First-principles data

ωB97M-V/SMD//B3LYP-D4 gives the first transition state in the aqueous cleavage of the Si-H bond of SiH2(OH)-H by HF (3 further explicit waters, etchant at 1 mol/L, associative path; at this point: Si-F forms and 2 H transfers) a Si-H Wiberg bond order (bond to the leaving group) of 0.90, an intrinsic atomic orbital partial charge on the central silicon atom of 1.04 e, a net atomic charge of the leaving H from IAO population analysis of -0.20 e and a Wiberg bond index of the forming Si–F bond of 0.32. r²SCAN+rVV10 gives a C atom (in C7H9; bonded to H and 2 C, and to Ir of the surface; C-C 1.44 to 1.48 Å, C-surface Ir 2.19 Å; one of 3 alike) of the adsorbed product of the step Ru(EtCp)2 → Ru(EtCp)* + EtCp* on bare Ir(111) (coverage 0.98 per nm²) (remark: the product may have lower forms) a d(C–H) of 1.08 Å and a height h above the top non-H atom of the adsorbate-free slab of 2.2 Å. r²SCAN+rVV10 gives a ferroelectric Pca2_1 HfO₂(001) film sandwiched between W(110) electrodes under short-circuit conditions (8 cation planes thick, bcc W strained to fit the film, abrupt single-domain model, polarization counted from cubic fluorite, with 1/2 O added and 1/2 H added for each outermost cation at its top interface, polarized toward the top interface) (remark: not checked against measurements) a P_z(mid-film structure) − P_z(cubic fluorite) at zero field of 56.5 μC/cm², a D-field in the middle of the film of 57.1 μC/cm², a relative change in out-of-plane lattice spacing from bulk to film center at the same in-plane lattice of -0.1 % and an avg. out-of-plane polar cation–anion offset (bulk) of 0.29 Å. r²SCAN+rVV10 predicts that the TiN/o-Hf₀.₅Zr₀.₅O₂/TiN stack in short circuit ((001)-oriented Pca2_1 film, N-terminated (111) electrodes) (8 cation planes thick, ordered alloy, rock-salt TiN strained to fit the film, abrupt single-domain model, polarization counted from cubic fluorite, with 1/2 H added for each outermost cation at its top interface) (remark: not checked against measurements; an electrode reconstructed) has a difference in average electron barrier height of the two interfaces (polarization up minus down) of 0.12 eV, an E_up − E_down per unit area of 0.42 J/m2 and a bias V_TE on the top electrode for degenerate ±P states (linear approximation) of -0.27 V.